Simulation summary

- dried amorphous SiO<sub>2</sub> surface with strained, exposed Si and a free OH density of 1.4 nm⁻², N atom (bonded to 2 C and Ta, and to Si of the surface; one of 2 alike) of intact adsorbed Ta(NMe2)5, at a coverage of 0.69/nm²: r2SCAN+rVV10 (remark: one small patch, and a learned potential made the glass; the surface is metastable, as it has a lower form; at best metastable, as a reacted form is lower) d<sub>min</sub>(N–C) 1.47 Å, distance from N to its farthest bonded C neighbor 1.48 Å, r(N-Ta) 2.23 Å, distance from adsorbate N to the bonded surface Si atom 2.00 Å, z coordinate relative to the highest non-hydrogen atom of the slab without adsorbate -0.1 Å